hexagonal Pt₂B (space group P6₃/mmc), point defect In(Pt), 1/16 substitution
functional: HSE06
remark: doubtful: it includes the strain energy of another functional's geometry
substitution energy: -0.5 eV

Ge6Si3C (space group I-4m2), Sn substituting for C, 1 in 5
functional: GAM
remark: doubtful: it includes the strain energy of another functional's geometry
substitution energy: -3.1 eV

La2PtNi4Sb3 (space group C222), Cd substituting for Sb (5-fold site), 1 in 9
functional: r2SCAN
substitution energy: 1.9 eV

Mg6Sn5Bi (space group C2/m), Ge substituting for Sn (site 3 of 3), 1 in 10
functional: PET-OMat-S (machine-learned potential)
substitution energy: 0.2 eV

Ga2AlBAs4 (space group Cm), S substituting for As (site 1 of 4), 1 in 36
functional: r²SCAN+D3(BJ)
remark: doubtful
substitution energy: -0.2 eV

hexagonal WRh₃ (space group P6₃/mmc), point defect Mo(W), 1/6 substitution
functional: r2SCAN
substitution energy: 0.1 eV

A15 Ti₃Au, point defect Hf(Au), 1/8 substitution
functional: PET-OMat-S (machine-learned potential)
substitution energy: 2.2 eV

Cd1 S7 Zn6 (space group R3m), B at the Zn position (site 2 of 6), 1 in every 18 substituted
functional: r²SCAN+D4
substitution energy: 3.9 eV

orthorhombic Mg₂AgGa₈ (space group Cmmm), point defect Al(Ga) (site 3 of 3), 1/24 substitution
functional: SevenNet-0 (machine-learned potential)
substitution energy: 0.0 eV

trigonal RhCu₂ (space group P-3m1), point defect Ag(Rh), 1/9 substitution
functional: PET-OMat-S (machine-learned potential)
substitution energy: 0.5 eV

rhombohedral In₃GaP₂As₂ (space group R3m), point defect Sn(P) (site 1 of 4), 1/12 substitution
functional: r²SCAN+D3(BJ)-ATM
substitution energy: 1.9 eV

tetragonal Ag₃Al₅ (space group P4mm), point defect Pb(Al) (site 5 of 5), 1/20 substitution
functional: SOGGA
substitution energy: 1.3 eV

rhombohedral SrAu₂In (space group R-3m), point defect Sn(In), 1/8 substitution
functional: PBEsol
substitution energy: 0.0 eV

cubic Pt₃Al (space group Pm-3m), point defect Sn(Pt), 1/24 substitution
functional: r2SCAN
substitution energy: -0.3 eV

monoclinic MgZn₂S₃ (space group Cm), point defect Cd(Zn), 1/10 substitution
functional: LDA
remark: doubtful: it includes the strain energy of another functional's geometry
substitution energy: 0.5 eV

triclinic Ga₇N₂P₂As₃ (space group P1), point defect O(N) (site 2 of 2), 1/4 substitution
functional: r2SCAN
remark: doubtful
substitution energy: -1.8 eV